Computed values

Task: estimate the DFT-r2SCAN result for Hf$_{0.5}$Zr$_{0.5}$O$_{2}$ (polar orthorhombic, No. 29) doped with Y and Ta on 6.25% and 6.25% of the cation sites respectively ((001) thin film, 0% epitaxial strain, one Hf$_{14}$Zr$_{14}$Y$_{2}$Ta$_{2}$O$_{64}$ SQS supercell, lowest unconstrained path found for ferroelectric switching of 32 f.u.) (remark: not checked against measurements).
Answer: ΔE$_{sw}$ (switching barrier) 37.3 meV per formula unit

Q: What does DFT-r2SCAN give for an O atom (bonded to 2 Ga and 1 Zn at 1.84 to 1.90 Å) in amorphous mixed oxide of indium, gallium and zinc in the atomic proportions 2:3:1 (no defects, quench #5) (remark: such values missed their lab check; a learned potential made the glass)?
A: The C_Q(¹⁷O) is 5.51 MHz and the asymmetry parameter η of the electric field gradient tensor is 0.77.

Q: What does HSE06 on r2SCAN geometries give for a Ga atom (with a share of the trapped electrons; neighbours O at 1.90, 1.91 and 1.92 Å; nearest metal Ga at 2.55 Å; 1.57 Å from the defect) at an O vacancy (charge 0; the missing O was bonded to 2 In and 2 Ga; nearest metals Ga at 1.6 Å, Ga at 1.7 Å, In at 2.6 Å, In at 2.8 Å and Ga at 3.4 Å) in amorphous indium gallium oxide with an atomic In:Ga ratio of 2:1 (remark: such values missed their lab check; a learned potential made the glass; includes a lasting rearrangement of the glass; the sign means little, as η is near 1)?
A: The quadrupole interaction constant C_Q of the ⁷¹Ga nucleus is 13.6 MHz and the asymmetry parameter η of the electric field gradient tensor is 1.

Q: What does DFT-r2SCAN give for Ta substituting for Co at the coincidence interface of Si-terminated CoSi2(111) with Ta-terminated WC-type TaN(0001) (solute at an Co site, 1.4 Å from the interface plane, 0.86 nm² of interface per solute atom, matching 7:12 surface unit cells, rotated 10.9°, TaN at -2.2% and -2.2% strain) (remark: not checked against measurements; an idealized interface, with no sites tried inside the TaN)?
A: The segregation energy from its most stable form, off the lattice sites beside an empty Co site, in bulk CoSi2 (negative if bound) is -1.06 eV.

Q: What does r2SCAN on HSE06 geometries give for N at the O position neighboring Sr at the Hf position ($\mathrm{N_{O}}$–$\mathrm{Sr_{Hf}}$) in ordered Hf$_{0.5}$Zr$_{0.5}$O$_{2}$ (space group Pc, No. 7) (polar orthorhombic phase, Hf and Zr in alternate (001) planes, charge +2, spin 1/2, on the O site with 2 Hf and 1 Zr at a mean 2.11 Å, about C1 symmetry, nucleus: O with 2 Zr at 2.03 to 2.17 Å and 1 Hf at 2.14 Å, 2.59 Å from the atom with the most spin)?
A: The eQV_zz/h at the ¹⁷O nucleus is 1.42 MHz and the integrated spin magnetization in the atom's Voronoi volume is 0.010 electrons.

Q: What does PBEsol ΔSCF on r2SCAN+rVV10 geometries give for a C atom (in C9H21O3Ti; bonded to 3 H and C; one of 6 alike) of the adsorbed product of the step O-H* + Ti(OiPr)4 → O-Ti(OiPr)3* + iPrOH on a-Ta$_{2}$O$_{5}$ with OH coverage of 4.7 nm⁻² (adsorption density 0.79 nm⁻²) (remark: not checked against measurements; one small patch, and a learned potential made the glass; the surface is metastable, as it has a lower form; the product may have lower forms)?
A: The core-level C 1s binding-energy shift (relative to C bonded to 3 H and C in gaseous Ti(OiPr)4) is -0.71 eV.

Q: What does RPBE on rescaled rev-vdW-DF2 geometries give for a subsurface N interstitial at the Mo(321) stepped surface (least strongly bound atom of the N adlayer (5.4 nm⁻², 3 per cell), lowest-energy site at a depth of 2.15 to 4.3 Å, other adatoms remaining on the surface) (remark: the same calculation in rev-vdW-DF2 missed its lab check on pure metals; a whole plane shifted sideways, so it may depend on the slab's size)?
A: The relative energy vs. surface N is 1.82 eV.

Q: What does rev-vdW-DF2 give for an ordered monolayer of the thiol C12H23F3S (R-SH → RS* + H*, R = 12,12,12-trifluorododecyl, H* on a surface anion) on ZrO$_{2}$(-111) (monoclinic, clean surface) (4.51 molecules/nm², 2 per cell) (remark: this kind of calculation missed its lab check; such tilts were far too large; protons moved, so the layer isn't quite the equation's product)?
A: The mean θ$_{tilt}$ (tail axis to surface normal) is 41 °.

Q: What does r2SCAN molecular dynamics give for one impact of a neutral 25 eV Ar atom on α-quartz SiO2(0001) with 9.7 geminal silanols per nm², after 6.3 exchanges per nm² of OH for F (incident along the normal, aimed at a point 0.1 Å from the highest Si atom, on a line that passes 1.10 Å from F 0.1 Å above the top and 1.50 Å from O 0.4 Å below the top, slab at 0 K, depths below the host's highest atom, negative above it) (remark: the total energy wasn't well conserved; one trajectory, not a mean)?
A: The E$_{kin}$ of the projectile at 81.1 fs is 1.09 eV, the E$_{kin}$ of the projectile at 108.1 fs is 1.13 eV, the E$_{kin}$ of the projectile at 135 fs is 1.16 eV, the E$_{kin}$ of the projectile at 160.3 fs is 1.17 eV and the E$_{kin}$ of the projectile at 186.3 fs is 1.17 eV.

Task: estimate the HSE06 at r2SCAN's lattice result for Si at the In position neighboring the In vacancy ($\mathrm{Si_{In}}$–$\mathrm{V_{In}}$) in bixbyite indium(III) oxide (charge -2, C1 symmetry, local vibrational mode: the 3rd highest of 4) (remark: its lab check passed, but had no case like this).
Answer: harmonic frequency 830 cm-1

Q: What does DFT-r2SCAN give for a Zn atom (bonded to 4 O; 3.94 Å from the defect) at two interstitial H from a split H2 (charge 0; as one H on metal and a hydroxyl; the metals nearest to either H are Zn at 1.6 Å, Zn at 1.7 Å, Zn at 2.5 Å, Zn at 2.5 Å and In at 2.7 Å) in amorphous indium zinc oxide with an atomic In:Zn ratio of 1:3 (remark: such values missed their lab check; a learned potential made the glass; includes a lasting rearrangement of the glass)?
A: The ⁶⁷Zn C_Q is -19.0 MHz and the asymmetry parameter η of the electric field gradient tensor is 0.71.

Task: estimate the r2SCAN+rVV10//rev-vdW-DF2 result for CH$_{3}$CH$_{2}$I* dissociation to C$_{2}$H$_{5}$* + I* on CO/Ir(111) with 7.8 CO species/nm² (A = 1.03 nm²) (remark: the same calculation in rev-vdW-DF2 missed its lab check on clean surfaces' barriers; the layer rearranges into a higher form than its reference, and a lower one may exist; the barrier may be too high, as the path starts above the reactants' lowest state; further bonds break past the saddle).
Answer: activation energy from the adsorbed reactant 0.75 eV and transition-state energy relative to the separately adsorbed products 1.69 eV

Q: What does binary-encounter-Bethe (BEB) theory on G0W0 levels//ωB97X-D3(BJ) give for gaseous SiMeI3 (name: triiodo(methyl)silane) (remark: not checked against measurements)?
A: The total electron impact ionisation cross-section at 10 eV is 0.189 Å², the total electron impact ionisation cross-section at 12 eV is 2.38 Å², the total electron impact ionisation cross-section at 15 eV is 6.52 Å², the total electron impact ionisation cross-section at 20 eV is 12.3 Å², the total electron impact ionisation cross-section at 30 eV is 19.1 Å² and the total electron impact ionisation cross-section at 50 eV is 22.8 Å².

Q: What does DFT-HSE06 give for interstitial H in ZrSiO4 (space group I41/amd) (charge 0, spin 1/2, about C1 symmetry, nucleus: O with 1 H at 0.99 Å, 1 Si at 1.69 Å and 2 Zr at 2.32 to 2.46 Å, 2.32 Å from the atom with the most spin) (remark: this charge is never the stable one)?
A: The smallest-magnitude principal value of the ¹⁷O hyperfine tensor is 3.48 MHz, the ¹⁷O A-tensor eigenvalue of intermediate magnitude is 6.22 MHz, the oxygen-17 hyperfine interaction tensor eigenvalue farthest from zero is 6.50 MHz and the core spin-polarisation contribution to A$_{iso}$(¹⁷O) is -0.02 MHz.

Q: What does HSE06 on r2SCAN geometries give for an O atom (bonded to 2 In, 1 Ga and 1 Zn; 2.74 Å from the defect) at interstitial H (charge -1; as a hydroxyl; nearest metals Ga at 2.5 Å, In at 2.6 Å, In at 2.7 Å, Zn at 2.8 Å and In at 2.8 Å) in amorphous mixed oxide of indium, gallium and zinc in the atomic proportions 3:1:1 (remark: such values missed their lab check; a learned potential made the glass; it may ionize in a larger cell; metals trap two of the electrons, and in HSE06 such forms are almost never as stable as charge +1)?
A: The C_Q(¹⁷O) is -2.55 MHz.

Q: What does HSE06 ΔSCF on r2SCAN geometries give for a Zn atom (neighbours O at 1.97, 2.02, 2.03 and 2.10 Å; nearest metal Ga at 2.86 Å; 3.79 Å from the defect) at an O vacancy (charge +2; the missing O was bonded to 1 Ga and 3 Zn; nearest metals Ga at 2.1 Å, Zn at 2.4 Å, Zn at 2.4 Å, Zn at 2.6 Å and Zn at 3.3 Å) in amorphous Ga-Zn oxide (Ga:Zn = 1:2) (remark: not checked against measurements; a learned potential made the glass; includes a lasting rearrangement of the glass; without the cell's charged background, about 0.2 eV higher per unit of positive charge)?
A: The Zn 2p XPS binding energy shift vs. the mean over Zn atoms in the defect-free film is 0.32 eV.

Q: What does DFT-HSE06 give for B on Si's site next to Se on Si's site in diamond cubic Si (space group Fd-3m) (charge 0, spin 1/2, about Cs symmetry, nucleus: Si with 3 Si at 2.34 to 2.35 Å and 1 Se at 2.53 Å, with the most spin, mean of 2 alike) (remark: probably depends on the cell's size)?
A: The integrated spin magnetization in the atom's Voronoi volume is 0.111 electrons, the s-projected spin magnetization within the atom's PAW sphere is 0.003 electrons, the p contribution to the site's PAW-sphere spin magnetisation is 0.036 electrons and the d-orbital spin population in the atom's PAW sphere is 0.001 electrons.

Task: estimate the binary-encounter-Bethe (BEB) theory on Hartree-Fock orbitals with an ωB97M-V threshold result for gaseous La(OH)(OEt)2 (name: diethoxo(hydroxo)lanthanum) (remark: not checked against measurements).
Answer: electron-impact ionization rate constant (Maxwellian EEDF, T$_{e}$ = 2 eV) 6.1e-16 m³/s, electron-impact ionization rate constant (Maxwellian EEDF, T$_{e}$ = 3 eV) 4.5e-15 m³/s, electron-impact ionization rate constant (Maxwellian EEDF, T$_{e}$ = 5 eV) 2.8e-14 m³/s and electron-impact ionization rate constant (Maxwellian EEDF, T$_{e}$ = 10 eV) 1.4e-13 m³/s

Task: estimate the rev-vdW-DF2 result for H atom adsorbed on Ru(10-15) at a Si precoverage of 17.7 nm⁻² (A = 1.35 nm²) (remark: this method missed its lab check on clean surfaces; the surface itself rearranges; the layer rearranges into a lower form than its reference; the layer is metastable).
Answer: formation energy referenced to gas-phase H$_{2}$ -0.73 eV and E$_{ads}$ − E$_{ads}$(clean surface), positive if weaker -0.09 eV

Task: estimate the DD-r2SCAN result for Au at the Si position ($\mathrm{Au_{Si}}$) in 3C-silicon carbide (space group F-43m, No. 216) (μ$_{tot}$(q = -1) = 2 μB, μ$_{tot}$(q = -2) = 1 μB) (remark: the spin is unsure; such values missed their lab check).
Answer: energy released on relaxing charge state -1 from the equilibrium geometry of charge state -2 to its own 0.26 eV, S$_{HR}$ in charge state -1, from the geometry of charge state -2 5.0, effective mode energy in charge state -1, one-dimensional -1/-2 configuration coordinate 40 meV, energy released on relaxing charge state -2 from the equilibrium geometry of charge state -1 to its own 0.26 eV, S$_{HR}$ in charge state -2, from the geometry of charge state -1 4.9 and effective mode energy in charge state -2, one-dimensional -1/-2 configuration coordinate 41 meV

Task: estimate the r2SCAN on HSE06 geometries result for Sr on Hf's site next to Ti on Hf's site in monoclinic HfO2 (space group P21/c) (charge -1, spin 1/2, about C1 symmetry, nucleus: O with 3 Hf at 2.05 to 2.12 Å, 2.68 Å from the atom with the most spin) (remark: this charge is never the stable one; in a test radical the isotropic part was over 25% off the all-electron value).
Answer: ¹⁷O Fermi contact term -7.01 MHz and ¹⁷O dipolar hyperfine coupling T (A∥ = a$_{iso}$ + 2T) -5.09 MHz

Task: estimate the r2SCAN+rVV10 result for initially bare InP(110), after adsorbing 10.9 H per nm² (1.47 nm² cell) (remark: a rebuilt layer, which a real surface needn't reach; from a provisional projection).
Answer: pre-modification mean ICOHP of the back bonds to In that survive, at surface P that becomes bonded to 1 added H -4.71 eV and final-state average ICOHP of the unbroken back bonds to In of surface P atoms having 1 added H neighbors -4.34 eV

Q: What does r2SCAN+rVV10//rev-vdW-DF2 give for the decomposition of surface-bound I2 to 2 surface-bound iodine atoms on the W(110) facet (remark: the same calculation in rev-vdW-DF2 missed its lab check; no saddle, as the path falls straight to the products; a reactant or product has no intact minimum)?
A: The barrier along the proposed path, relative to the gas-phase reactant is -2.59 eV.

Task: estimate the DFT-r2SCAN result for a Ga atom (bonded to 4 O; 3.55 Å from the defect) at an O vacancy holding one H (charge -1; as H on metal; the missing O was bonded to 2 In, 1 Ga and 1 Zn; nearest metals Zn at 2.0 Å, In at 2.2 Å, In at 2.3 Å, Ga at 2.5 Å and Ga at 3.3 Å) in amorphous mixed oxide of indium, gallium and zinc in the atomic proportions 4:1:1 (remark: such values missed their lab check; a learned potential made the glass; it may ionize in a larger cell; metals trap two of the electrons, and in HSE06 such forms are almost never as stable as charge +1).
Answer: quadrupole interaction constant C_Q of the ⁷¹Ga nucleus 11.5 MHz and asymmetry parameter η of the electric field gradient tensor 0.72